At the LDA level, rutile titanium dioxide (+1.8% shear strain between [110] and [001]) shows an energy relative to the unstrained cell of 1.295 meV/atom and a shear stress of 2.289 GPa.
According to r2SCAN, MgAl₂GeN₄ [I4̄2m] (+3% biaxial strain in the (100) plane, other dimensions held) has an energy relative to the unstrained cell of 24.14 meV/atom and a mean in-plane stress, positive in tension of 11.27 GPa.
According to MACE-MPA-0+D3(BJ) (machine-learned potential), Sb₂Se₂Te [R3̄m] (+4.5% shear strain between [11-20] and [0001]) has an energy relative to the unstrained cell of 4.354 meV/atom and a shear stress of 1.079 GPa.
At the mBEEF level, MgCu₂SiS₄ [I4̄2m] (+1.5% biaxial strain in the (001) plane) shows an energy relative to the unstrained cell of 2.631 meV/atom and a mean in-plane stress, positive in tension of 1.863 GPa.
According to SevenNet-0 (machine-learned potential), Ba₄SeTe₃ [Cmmm] (-0.8% biaxial strain in the (001) plane) has an energy relative to the unstrained cell of 0.350 meV/atom and a mean in-plane stress, positive in tension of -0.179 GPa.
According to r2SCAN-L, AlZn₃ [R3̄m] (+3% biaxial strain in the (0001) plane) (remark: doubtful: the k-mesh, or the interpolation on it, may be too coarse) has an energy relative to the unstrained cell of 4.672 meV/atom and a mean in-plane stress, positive in tension of 0.299 GPa.
At the vdW-DF-cx level, cubic sodium antimonide (-1% uniaxial strain along [001]) shows an energy relative to the unstrained cell of 0.105 meV/atom and a uniaxial stress, positive in tension of -0.110 GPa.
According to PET-OMAD-S (machine-learned potential), Mg5S3Se2 [Cm] (+2.4% biaxial strain in the (001) plane, other dimensions held) has an energy relative to the unstrained cell of 9.268 meV/atom and a mean in-plane stress, positive in tension of 2.485 GPa.